Simulation summary

At the r²SCAN level, ordered Na₁.₅Li₀.₅ZrO₃ (C2/m) shows a V/N of 12 Å³/atom.
According to r²SCAN, PuRbCsO₃ (C2/c) has a Nv at 300 K of 1e+21 per cm³, a spacing between the uppermost valence band and the next one of like spin of 0.00 eV and an energy offset to the valence-band maximum of the other spin channel of 1.41 eV.
At the r²SCAN level, PtCa₂ (Fm3̄m) shows an imaginary part of the interband dielectric function at 3 eV of 3.0 and an imaginary part of the interband dielectric function at 5 eV of 3.0.
At the r²SCAN level, In₂Rh₄Mg₂B (I4/mmm) shows an imaginary part of the interband dielectric function at 3 eV of 10 and an imaginary part of the interband dielectric function at 5 eV of 8.1.